formula & symmetry & functional & formation energy per atom [eV atom⁻¹] \\
\hline
HfTi5C3N3 & P4mm & DFT-LDA & -1.5 \\
SrMgPt$_2$Sn & I$\bar{4}$m2 & PET-MAD-S 1.6 (machine-learned potential) & -0.9 \\